[DFT-HSE06] InAl4P4Sb [R3m]: theoretical bandgap = 0.9 eV
[DFT-r2SCAN] In2Al2PSb3 [P-4m2]: theoretical smallest direct gap = 0.803 eV
[DFT-PBEsol] cesium hexachlororhenate(IV) [Fm-3m, No. 225]: maximum site-projected spin moment = 2.286 μ_B, median of the optical transition energies = 8.340 eV
[DFT-PBEsol] IrMn [P4/mmm]: electronic density of states near the Fermi level (within about 0.4 eV) = 0.984 states/eV per atom, maximum site-projected spin moment = 2.014 μ_B, μ_orb of the most magnetic element = 0.060 μ_B
[rVV10] C22H4F8O2 [P-1, No. 2], under 6 GPa pressure: min. optical phonon freq. at Γ (imag. as negative) = 61.61 cm^-1
[DFT-PBEsol] Pb6IrO [P-31m, No. 162] (remark: without LO-TO splitting): highest Γ-point phonon frequency = 234 cm^-1
[DFT-PBEsol] Au3Cu4Si [P4/mmm, No. 123]: volume = 14 Å^3/atom
[DFT-HSE06] Ba6NiAu [P-31c, No. 163], +2.25% shear, axes [1-100] and [0001]: electronic density of states near the Fermi level (within about 0.4 eV) = 0.763 states/eV per atom, strain energy per atom = 0.593 meV atom⁻¹, shear stress component = 0.164 GPa
[MACE-MPA-0 (machine-learned potential)] RuPd3Ge2Si2 [P4mm, No. 99], -0.75% equibiaxial strain in (001): volume = 15 Å^3/atom
[r2SCAN+rVV10] Ge6SnSe8 [R-3, No. 148], +2.4% shear, axes [1-100] and [0001]: mean NN distance = 2.538 Å, shortest Sn–X distance (X in the first shell) = 2.722 Å, largest Sn–ligand distance in the first coordination shell = 2.726 Å
[DD-r2SCANH] KBiSTe [P2_1/m, No. 11] (remark: doubtful: a label or description may not fit the structure that was computed): theoretical bandgap = 1.9 eV
[DFT-r2SCAN] Ni2Ag2Cu3Al3 [Cm, No. 8], under 12 GPa pressure: largest Cu–ligand distance in the first coordination shell = 2.860 Å, change in cell volume = -7.453 %
[DFT-PBEsol] TiMoAs2 [Pmc2_1, No. 26], uniaxial strain ε = +1% along [001]: volume = 16 Å^3/atom
[DFT-PBEsol] GaBNAs [Pmm2, No. 25]: volume = 13 Å^3/atom
[DFT-r2SCAN] V3GaC [Cmcm, No. 63], under 6 GPa pressure: electronic density of states near the Fermi level (within about 0.2 eV) = 0.556 states/eV per atom
[DFT-r2SCAN] Sc6As4TeS [C2/m]: theoretical bandgap = 0.0 eV